First-principles data

Pm-3m BaZrO3(110) on I-42d CuAlS2(110) | r²SCAN+rVV10 with HSE06 band edges | band offset VBM(BaZrO₃) − VBM(CuAlS₂): -2.27 eV | band offset CBM(BaZrO₃) − CBM(CuAlS₂): -0.723 eV